Fe3InSn2 (P6/mmm) was studied in PBEsol+DMFT (remark: not the ground state), where its largest screened d-shell local moment in the paramagnetic phase equals 1.515 μ_B, its largest instantaneous d-shell moment m_inst equals 2.157 μ_B and its QP mass enhancement equals 3.856. Within WC, hexagonal PdCu5 (No. 189) is found to have a density of states within about 0.2 eV of the Fermi energy of 0.350 states/eV per atom.